Simulation summary

Mo [Im-3m], substitutional Ru-Cl pair (both on Mo sites), 108-site supercell, 3.06 Å apart, on lattice sites 2.73 Å apart, sharing no host neighbours | RPBE on rescaled r2SCAN geometries (remark: the same calculation in r2SCAN missed its lab check on indium's pairs in Cu and Ag) | binding energy (positive for attraction): 0.320 eV